DFT results

orthorhombic BSF [Amm2] by rev-vdW-DF2 => magnetic moment 0.0 μB/atom